Calculated properties

GaTeBr₃Cl₄ (Cm) / r2SCAN+D4 / ⁷⁹Br NQR frequency: 250.0 MHz